Calculated properties

## pristine TiN(100), reaction RuCpEt(CO)2 → Ru(C5H5)Et(CO)* + CO* (RuCpEt(CO)2 = dicarbonyl(cyclopentadienyl)(ethyl)ruthenium) at a full inhibitor layer of acetic acid (bound by AcOH → C2H3O2* + ½ H2; 5.6 per nm²), less one molecule per cell,, supercell area 1.78 nm², p_gas = 10 Pa
transition-state theory on rev-vdW-DF2//r²SCAN+rVV10 results
remark: not checked against measurements; the product can fall back, so it assumes a further step that takes 1 s; with estimated vibrations
log10 of the site-normalized net reaction rate in s⁻¹ at 150 °C, with competing channels neglected: -25.2
log10 of the site-normalized net reaction rate in s⁻¹ at 250 °C, with competing channels neglected: -23.5
log10 of the site-normalized net reaction rate in s⁻¹ at 350 °C, with competing channels neglected: -22.3